Simulation summary

| compound | symmetry | method | result |
|---|---|---|---|
| RuGa$_3$ | #136 | r²SCAN | frequency of the highest phonon mode 345 cm-1; frequency of the highest longitudinal optical (LO) mode at the Γ point 345 cm-1; phonon band center 170 cm-1; Debye temperature Θ$_D$ based on the mean phonon frequency ⟨ω⟩ 326 K; widest gap in the phonon density of states 0 cm-1; zero-point vibrational energy 31.6 meV/atom |
| CaCuF6 | P-1 | r²SCAN and HSE06 | frequency of the highest polar LO mode 695 cm-1 |
| Sr$_3$P$_2$ | #122 | r²SCAN+rVV10 | Sr c-axis RMS displacement at 298 K 0.108 Å; rms vibrational amplitude of strontium in a direction perpendicular to c at 298 K 0.110 Å; P c-axis RMS displacement at 298 K 0.104 Å; rms vibrational amplitude of phosphorus in a direction perpendicular to c at 298 K 0.108 Å |
| ZnInAlS4 | I-4 | r²SCAN | C$_{16}$ -0.8 GPa |